First-principles data

Within r²SCAN, η-Ti$_3$NiAl$_2$N is found to have an optical absorption per unit volume of a small spherical particle in water between 400 and 700 nm of 16 μm²/μm³ and an optical absorption per unit volume of a small spherical particle in water between 700 and 1350 nm of 5.0 μm²/μm³.
Sr3Fe2RuO9 in P-3m1 was studied in r2SCAN+U, where its optical absorption per unit volume of a small spherical particle in water between 400 and 700 nm equals 12 μm²/μm³ and its optical absorption per unit volume of a small spherical particle in water between 700 and 1350 nm equals 7.6 μm²/μm³.